Crystal	Space group	Case	Method	Result	experiment
lithium stannate	Cmmm, #65	-	DFT-r2SCAN	a-axis length 4.159 Å; lattice constant b 9.522 Å; cell length c 3.135 Å; density ρ 4.830 g/cm^3; mean nearest-neighbor separation 1.981 Å; mean Sn–neighbor distance (6 nearest neighbors) 2.073 Å	Li2SnO3 (β, C2/c): density = 4.98 g/cm³ (single crystal, X-ray density, X-ray diffraction)
Al3AsSb2	P3m1, #156	-	DFT-r2SCAN	a-axis length 4.254 Å; cell length c 10.44 Å; density ρ 4.054 g/cm^3; mean nearest-neighbor separation 2.567 Å	-
AsIRa2	R-3m, #166	-	DFT-r2SCAN	a-axis length 4.982 Å; cell length c 25.79 Å; density ρ 5.877 g/cm^3; mean nearest-neighbor separation 3.486 Å; minimum first-shell distance around As 3.367 Å; maximum first-shell bond length around arsenic 3.367 Å	-
AlGaIn2P2Sb2	Cm, #8	-	DFT-HSE06	a-axis length 14.15 Å; lattice constant b 4.236 Å; cell length c 7.354 Å; density ρ 4.834 g/cm^3; mean nearest-neighbor separation 2.506 Å; conventional unit-cell parameter β 100.0 °	-
titanium	P6/mmm, #191	uniaxially strained by -1.2% along [1-100]	DFT-r2SCAN	a-axis length 4.532 Å; cell length c 2.829 Å; density ρ 4.701 g/cm^3; mean nearest-neighbor separation 2.676 Å; minimum first-shell distance around Ti 2.600 Å; maximum first-shell bond length around titanium 2.992 Å	Ti (omega, P6/mmm): a = 4.614, c = 2.832 Å (polycrystal, metastable phase retained after 11 GPa shock, high purity, neutron diffraction); unstrained Ti (α, hexagonal close-packed, P63/mmc): density = 4.51 g/cm³ (298 K)
AgCu4Sn	F-43m, #216	-	DFT-r2SCAN	a-axis length 6.978 Å; density ρ 9.396 g/cm^3; mean nearest-neighbor separation 2.605 Å	-
Al2CdSeTe3	P1, #1	uniaxially strained by +1.5% along [010]	DFT-r2SCAN	a-axis length 6.115 Å; lattice constant b 6.270 Å; cell length c 7.177 Å; density ρ 4.731 g/cm^3; mean nearest-neighbor separation 2.551 Å; minimum first-shell distance around Te 2.630 Å	-
BeGaAlSe4	I-4	-1.6% biaxial strain in the (001) plane	DFT-HSE06	a-axis length 5.345 Å; cell length c 10.83 Å; density ρ 4.525 g/cm^3; mean nearest-neighbor separation 2.289 Å; minimum first-shell distance around Al 2.393 Å; maximum first-shell bond length around aluminum 2.393 Å	-